First-principles data

r2SCAN+rVV10 with HSE06 band edges gives the Pt (111)/SrO (110) (rock salt structure) interface an n-type Schottky barrier height of 2.43 eV.